- transition state for the gas-phase silylation reaction Pt(CH3)2(CO)2 + SiH4 → Pt(SiH3)(CH3)(CO)2 + CH4, singlet path, step 2 of 2: ωB97X-D3(BJ) imaginary frequency magnitude 1017 cm^-1, length of the extra platinum-hydrogen bond connecting the two reaction partners 1.60 Å, Pt-H Mayer bond order (extra bond between the reactants) 0.57, length of the extra carbon-silicon bond connecting the two reaction partners 2.90 Å, C-Si Mayer bond order (extra bond between the reactants) 0.16, Hirshfeld fragment charge (first reactant) 0.16 e